Computed values

1. monoclinic hafnia, H_i-Nb_Hf associate, defect charge 0, C1 point symmetry: RPBE at r²SCAN's lattice hydrogen–niobium bond distance in the defect center 1.727 Å
2. antiperovskite InY3C, structure optimized with r2SCAN: r²SCAN + SOC + Boltzmann transport with a constant mean free path (remark: not checked against measurements; its Fermi surface is small, so slight doping could change this greatly) orbital magnetoresistance with the field perpendicular to the current (three-axis average, field × mean free path = 100 T nm) 6.4 %, orbital magnetoresistance with the field perpendicular to the current (three-axis average, field × mean free path = 1000 T nm) 230 %, orbital Δρ∥/ρ0 averaged over three axes at Bℓ = 100 T·nm 1.8 %, orbital Δρ∥/ρ0 averaged over three axes at Bℓ = 1000 T·nm 13 %
3. clean (0001) facet of Ru, AlCl3 adsorbed on a full inhibitor layer of butanethiol (bound by BuSH → C4H9S* + ½ H2; 5.7 per nm²), less one molecule per cell,, 1.57 nm² surface unit cell: optB88-vdW//r²SCAN+rVV10 (remark: not checked against measurements) adsorption energy of the intact molecule, negative when bound -2.13 eV
4. monoclinic zirconium dioxide (P2_1/c), V_O-C_O associate, charge +1, spin 1/2, on the O site with 4 Zr at a mean 2.21 Å and the O site with 3 Zr at a mean 2.09 Å, about C1 symmetry, nucleus: Zr with 6 O at 2.07 to 2.24 Å and 1 C at 2.38 Å, 2.38 Å from the atom with the most spin: HSE06 hybrid DFT (remark: this charge is never the stable one; the isotropic part lacks core polarization) Zr-91 spin-dipolar hyperfine constant A_dip (A∥ = A_iso + 2A_dip) -12.7 MHz